Formula	Symmetry	System	Method	Remark	Formation enthalpy [eV per atom]
Pd6Cu5Ge	Cmmm, no. 65	-	PET-OMAD-S (machine-learned potential)	-	-0.2
Sr3Bi2	R-3c	-	MACE-MPA-0 (machine-learned potential)	-	-0.8
Hf3TiS5Se3	Cm	sheet, 1 layer	HSE06+D3(BJ)	doubtful: it includes the strain energy of another functional's geometry	-1.5
Co3Ni	R-3m, no. 166	-	SevenNet-l3i5 (machine-learned potential)	-	0.0
ordered Mg0.5Zn0.5Te0.75Se0.25	Pm, no. 6	-	PET-OMat-S+D3(BJ) (machine-learned potential)	-	-0.7
RhAu3Cu4	C2/m	-	DFT-r2SCAN	-	0.0
MgSc2Ni	P4/mmm, no. 123	-	DFT-HSE06	doubtful: it includes the strain energy of another functional's geometry	-0.3
CsCuZnSe2	Cmme, no. 67	-	DFT-PBEsol	-	-0.7
Sr2UCu2S5	C2/m, no. 12	-	MACE-MPA-0 (machine-learned potential)	-	-1.4
HfMoGe	Pnma, no. 62	-	DFT-PBEsol	-	-0.6
ordered Zr0.5Ti0.5I2	Cm, no. 8	two-dimensional crystal, thickness 1 layer	r2SCAN+D3(BJ)	-	-1.1
Ta2RuCo5	Cmmm, no. 65	-	DFT-HSE06	-	0.1